First-principles data

Crystal & Functional & log₁₀ of contact resistivity ρ$_{c}$ in Ω-cm² \\
\hline
substitutional B on Si site 2 (1 Ti and 4 Si neighbors) in layer 1 of the a-Ti$_{0.33}$Si$_{0.67}$/Si interface (sample 3) & a tunnelling model on HSE06 with spin–orbit coupling & -8.69 \\
In-on-Si defect in atomic layer 2 (site 4, next to 4 Si atoms) of the Si/amorphous Ti$_{0.33}$Si$_{0.67}$ junction, sample 3 & a tunnelling model on HSE06 with spin–orbit coupling & -9.11 \\
As-on-Si defect in atomic layer 3 (site 4, next to 4 Si atoms) of the Si/amorphous Ti$_{0.50}$Si$_{0.50}$ junction, sample 17 & a tunnelling model on HSE06 with spin–orbit coupling & -9.22 \\
amorphous Ti$_{0.62}$(Si,Ge)0.38 contact on Si$_{0.5}$Ge$_{0.5}$ (sample 4) with the Ge atom at site 3 of layer 1 (coordinated to 4 Ti, 1 Ge and 1 Si) replaced by S & a tunnelling model on r2SCAN (VASP, relaxed) & -8.97 \\
substitutional Ga on Ge site 6 (3 Ti, 1 Ge and 2 Si neighbors) in the amorphous Ti$_{0.33}$(Si,Ge)0.67 contact film on Si$_{0.5}$Ge$_{0.5}$ (sample 3) & a tunnelling model on HSE06 with spin–orbit coupling & -8.78 \\
P for Si in plane 1 (site 5, with 1 Ti and 4 Si as neighbours) at a contact of amorphous Ti0.50Si0.50 on Si, wide sample 6 & a tunnelling model on r2SCAN (VASP, relaxed) & -9.19 \\